Computed values

amorphous TiO2 with 4.1 OH per nm², reaction [C2H3O2]* + Ru(tmm)(CO)3 → [C2H3O2]Ru(tmm)(CO)2* + CO (Ru(tmm)(CO)3 = tricarbonyl(trimethylenemethane)ruthenium) at a full inhibitor layer of acetic acid (bound by AcOH + OH* → C2H3O2* + H2O; 4.1 per nm²), 1.46 nm² cell by r2SCAN+rVV10 (remark: an unconfirmed saddle; one patch of a glass that a learned potential made) -> atoms-in-molecules (AIM) charge of the reacting O atom at the transition state -1.24 e, atoms-in-molecules (AIM) charge of the reacting Ru atom at the transition state 0.89 e, atoms-in-molecules (AIM) charge of the reacting C atom at the transition state 1.14 e
polar orthorhombic (Pca21) ZrO2 with Gd on 12.5% of the cation sites and compensating vacancies on 3.12% of the O sites, stress-free, one quasi-random Zr28Gd4O62 cell, single domain, axis 1 the long one and 3 along the polarization as counted from fluorite by r2SCAN (remark: not checked against measurements; a more distorted form of the stress-free polar phase is lower) -> piezoelectric charge constant d33 -1.5 pm/V, piezoelectric charge constant d31 -0.2 pm/V, piezoelectric charge constant d32 -2.6 pm/V, piezoelectric charge constant d15 -0.3 pm/V, piezoelectric charge constant d24 11.8 pm/V, d33,f piezo coefficient of a clamped thin film (c-axis direction) -2.45 pm/V
[Cd(NO<sub>3</sub>)(H<sub>2</sub>O)<sub>5</sub>]⁺(aq) + NO<sub>3</sub>⁻(aq) ⇌ [Cd(NO<sub>3</sub>)<sub>2</sub>(H<sub>2</sub>O)<sub>4</sub>](aq) + H<sub>2</sub>O, ligand, in any protonation state: nitrate by ωB97M-V/SMD//B3LYP-D4 with 12 explicit outer waters (remark: this method missed its lab check; the method's mean absolute error on like measurements is 1.8 log units) -> lg K for complex formation at 25 °C 0.9, standard Gibbs energy of reaction (Δ<sub>r</sub>G°) at 25 °C -5.0 kJ/mol
Mo(s) formation from MoO<sub>2</sub>Br<sub>2</sub>(g) and 3 H<sub>2</sub>(g) with 2 HBr(g) and 2 H<sub>2</sub>O(g) as by-products by optB88-vdW//rev-vdW-DF2 (remark: this method missed its lab check, putting depositions too far uphill) -> reaction energy without zero-point or thermal corrections 0.97 eV, reaction free energy at 200 °C with each gas at 1 bar 1.16 eV, reaction free energy at 300 °C with each gas at 1 bar 1.12 eV, reaction free energy at 400 °C with each gas at 1 bar 1.10 eV
bare Cr2O3(01-12), reaction Cr* + TiCl4(g) → [1 Ti in Cr's place, with 1 Cl adsorbed]* + CrCl3(g) at a top Cr atom (originally bonded to 5 O), 1.32 nm² cell by ωB97M-V//r2SCAN+rVV10 (remark: not checked against measurements) -> conversion energy ΔE<sub>conv</sub> -0.17 eV
gaseous W(NtBu)(NMe2)⁺, singlet, cation of: (tert-butylimido)(dimethylamido)tungsten by ωB97M-V//ωB97X-D3(BJ) (remark: a ground state's spin is unsure; spin-contaminated) -> electronic energy of the triplet state with respect to the singlet state 0.13 eV
gaseous Mg(NMe2)2, name: bis(dimethylamido)magnesium by binary-encounter-Bethe (BEB) theory on Hartree-Fock orbitals with an ωB97M-V threshold (remark: not checked against measurements) -> peak total electron-impact ionisation cross-section 19.4 Å², electron ionization (EI) cross-section peak energy 70 eV
Ni on W's site in free-standing monolayer 2H-WS2 by r2SCAN+rVV10 + spin-orbit coupling (remark: such values missed their lab check) -> (-2/-1) defect level above the top of the valence band 2.15 eV, (-2/-1) defect level below the bottom of the conduction band -0.43 eV, (-1/-2) transition level referenced to vacuum -3.58 eV
reaction of H<sub>3</sub>O⁺(aq) with the SiO<sub>2</sub> model cluster Si(OH)F<sub>2</sub>-OSiH<sub>3</sub> that hydrolyzes the Si–O bond, 3 additional explicit water molecules, 1 M etchant, associative mechanism by ωB97M-V/SMD//B3LYP-D4 (remark: this method missed its lab check; the change with temperature is unreliable; probably too high, as the hydronium must stay beside the bond) -> overall free-energy barrier ΔG‡ (80 °C, largest climb from the reactants or any earlier minimum) 85.5 kJ/mol, log10 of the Eyring rate constant per bond (s⁻¹) at 80 °C and 1 M etchant 0.2, overall free-energy barrier ΔG‡ (160 °C, largest climb from the reactants or any earlier minimum) 102.3 kJ/mol, log10 of the Eyring rate constant per bond (s⁻¹) at 160 °C and 1 M etchant 0.6
I⁻ + TaO⁺ ion-pair channel of gas-phase TaOI under electron impact by CCSD(T)//ωB97X-D3(BJ) (remark: not checked against measurements; a ground state's spin is unsure) -> E<sub>th</sub> (thermochemical, 0 K) 7.78 eV
the gas-phase dissociation TMCTS → C4H15O4Si4 (SMILES C[Si]1O[SiH](C)O[SiH](C)O[SiH](C)O1) + H, parent molecule: 2,4,6,8-tetramethylcyclotetrasiloxane by r2SCAN-D4//ωB97X-D3(BJ) (remark: not checked against measurements) -> bond dissociation energy at 0 K 3.83 eV
dissociation of adsorbed SiH<sub>3</sub>N(CH<sub>3</sub>)<sub>2</sub> into adsorbed N(CH<sub>3</sub>)<sub>2</sub> and SiH<sub>3</sub> on the Si-terminated NbSi<sub>2</sub>(10-12) surface by harmonic transition-state theory on RPBE//rev-vdW-DF2 (remark: the saddle has no imaginary mode on a rigid slab; it probably has a faster way to split) -> lg(k<sub>fwd</sub>/s⁻¹) at 200 °C 9.8, lg(k<sub>fwd</sub>/s⁻¹) at 300 °C 10.3, lg(k<sub>fwd</sub>/s⁻¹) at 400 °C 10.7, base-10 logarithm of the per-site reverse rate constant in s⁻¹ at 300 °C and unit coverages 8.0, log10 of the probability of reaction per surface impingement from the gas at 300 °C -4.2